According to DFT (r2SCAN), an O atom (bonded to 2 In and 1 Zn; 3.24 Å from the defect) at an O vacancy holding one H (charge -1; as H on metal; the missing O was bonded to 3 In; nearest metals In at 1.8 Å, In at 2.0 Å, In at 2.5 Å, Zn at 2.6 Å and In at 3.6 Å) in amorphous phase of In-Ga-Zn-O with 3:1:1 cation stoichiometry (remark: such values missed their lab check; a learned potential made the glass; metals trap two of the electrons, and in HSE06 such forms are almost never as stable as charge +1) has a C_Q(¹⁷O) of -4.84 MHz and an electric field gradient asymmetry parameter of 0.81.
According to PBEsol + transition-state theory with r²SCAN vibrations, HfSi₂ (space group Cmcm) (no deviation from stoichiometry) (remark: the same calculation in r2SCAN missed its lab check on diffusion in compounds; a lower path may exist) has a local Arrhenius slope at 300 °C, as an activation energy, of the net-transport (not tracer) diffusivity of Si in the b direction of 2.59 eV, a base-10 logarithm of the net-transport diffusion coefficient of silicon along [010], as distinct from its tracer value, in cm²/s at 100 °C of -36.1, a base-10 logarithm of the net-transport diffusion coefficient of silicon along [010], as distinct from its tracer value, in cm²/s at 300 °C of -23.9 and a base-10 logarithm of the net-transport diffusion coefficient of silicon along [010], as distinct from its tracer value, in cm²/s at 400 °C of -20.5.
According to transition-state theory on ωB97M(2)//PBE0-D3(BJ), the gas-phase reaction Zr(NHtBu)(OMe)3 → Zr(NH2)(OMe)3 + Me2C=CH2 (remark: not checked against measurements) has a log10(k∞/s⁻¹) at 200 °C of -18.8, a log10(k∞/s⁻¹) at 300 °C of -13.1 and a log10(k∞/s⁻¹) at 400 °C of -9.1.
At the ωB97M-V/SMD//B3LYP-D4 level, the aqueous cleavage of the Ge-Si bond of GeH2(SiH3)-SiH3 (a cluster model of SiGe) by NH3 (3 further explicit waters, etchant at 1 mol/L, direct path with no adduct) (remark: this method missed its lab check; no saddle was found, so a constrained structure stands in for it) shows a Gibbs free energy change from the isolated reactants to the first transition state, where the germanium–nitrogen bond forms and the germanium–silicon bond breaks, at 25 °C of 167.1 kJ mol⁻¹.